DFT-HSE06 gives CaIrO3-type CaTiO₃ a calculated least direct gap of 3.82 eV, a density of 4.14 g/cm³ and an energy above competing phases of 79 meV/atom. Measurements on CaTiO3 (orthorhombic perovskite, Pnma) find a smallest direct gap of 3.5 eV (Gamma-Gamma, approximate). Measurements on CaTiO3 (perovskite, Pnma) find a density of 4.03 g/cm³ (293 K).
DFT-HSE06 gives MgAl₂Te₄ in R-3m, no. 166 a calculated least direct gap of 1.46 eV.
r²SCAN+rVV10 predicts that cubic Rb₂Te has an energy of formation of -1.19 eV per atom.
DFT-r2SCAN gives BCN in P3m1, no. 156 a net moment of 0.00 μB per atom.